4H-SiC in P63mc, gallium incorporated on the silicon sublattice complexed with gallium incorporated on the silicon sublattice, 4H polytype, -1 charge state, spin-1/2, Si_h and Si_h sites, roughly Cs symmetry by PBEsol on HSE06 geometries => net spin on all the C atoms 0.88 electrons, net spin on all the Ga atoms 0.05 electrons, net spin on all the Si atoms 0.07 electrons
cubic diamond (C), magnesium at a substitutional site complexed with nitrogen at a substitutional site, net charge 0, electron spin 1/2, roughly Cs local symmetry by DD-PBE0 on HSE06 geometries => net spin on all the C atoms 0.94 electrons, net spin on all the Mg atoms 0.06 electrons, net spin on all the N atoms 0.00 electrons